HSE06@PBE run on Zn2SSe in Cm finished: calculated Eg (direct) = 2.717 eV
HSEsol run on Fe6TiGe4Si2 in No. 191, ε_[1-100] = -1.5%, uniaxial finished: calculated band gap = 0.00 eV